TASK gives H interstitial (H_i) near the interface, m-HfO2(001) on a-SiO2 (d = 0.5 Å from interface 1 into a-SiO2, bonding: 1 O (q = +1), 2 Hf (q = -1)) (remark: one site in one model; its depth differs with its charge; the same calculation in HSE06 missed its lab check) a defect level (+1/-1) measured from the valence band edge of monoclinic HfO2 of 3.76 eV.